First-principles data

* TlTi4V2O4N4 in P21: r²SCAN maximum on-site magnetic moment 1.34 μB, μ_0M 0.00 T, Fermi-level spin polarization magnitude 0.00 %
* ZrBr2(11-1) slab in P-1, triclinic: r2SCAN+rVV10 surface formation energy 0.28 J/m²
* FeCrO(PO4) in Pnma: r2SCAN+U E_f -2.27 eV/atom
* Zr2CN in P6_3/mmc, hexagonal: RPBE (remark: −1.26 eV on another face) RPBE ΔE_ads(*H) -0.65 eV